Simulation summary

When unstrained SiC (cubic, F-43m) is measured, the smallest direct gap is 6.0 eV (300 K). Calculations on trigonal SiC (carborundum) (P3m1) (ε_biax = +1.5% in the (0001) plane) with GFN1-xTB (tight binding) yield a calculated smallest direct gap of 2.924 eV.
Calculations on Hf2Zr3S10 (R-3m) with DFT-PBE yield a formation energy of -1.3 eV per atom.
With DFT (LDA), we obtain for monoclinic Mg2SSe (Cm) a calculated band gap of 2.6 eV.
Calculations on orthorhombic Sr4In2PN (Amm2) (+1% uniaxial deformation along [100]) with DFT-PBE (remark: doubtful: the average over energy may be far from the value at the Fermi level itself, and can even change the other way) yield a density of states within about 0.2 eV of the Fermi level of 0.507 states/eV per atom.
Calculations on Mg3SbBi (P3m1) with DFT-PBEsol yield a lowest optical phonon at the zone centre (negative if imaginary) of 64.72 cm⁻¹.
With PET-OMat-S (machine-learned potential), we obtain for tetragonal AuGaSeTe (P4mm) an elastic constant C11 of 77.38 GPa, an elastic constant C12 of 30.21 GPa, an elastic constant C13 of 4.33 GPa, an elastic constant C33 of 5.06 GPa and an elastic constant C44 of -0.28 GPa.
With DFT-PBEsol, we obtain for zincblende niobium(III) nitride (F-43m) a density of states within about 0.2 eV of the Fermi level of 0.657 states/eV per atom, a mean Fermi velocity of 3.890 10⁵ m/s and an energy relative to the rocksalt structure of 332.9 meV/atom.
Calculations on tetragonal Hf2NbTiO8 (P-42m) (+1.6% uniaxial deformation along [001]) with DFT-r2SCAN yield a largest spin moment on one atom of 0.783 μB.
Calculations on tetragonal CaCo2PAs (I4mm) with DFT-PBEsol yield a density of states within about 0.2 eV of the Fermi level of 0.567 states/eV per atom, a spin polarisation near the Fermi level of 26.32 % and a largest spin moment on one atom of 0.547 μB.
Calculations on cubic Lu2CoZrO6 (Fm-3m) with DFT-HSE06 yield a magnetic moment of 0.1 μB per atom.
With SevenNet-0+D3(BJ) (machine-learned potential), we obtain for trigonal Rb2BaMgP2O8 (P-3m1) a bulk modulus of 75 GPa.
Calculations on tetragonal HfNbN2 (P4/mmm) with PET-OMat-S (machine-learned potential) yield a volume of 11 Å³ per atom.